Within mBEEF, Mo3ReS6Te2 [Cm] (under 2 GPa pressure) is found to have a computed band-gap energy of 0.00 eV.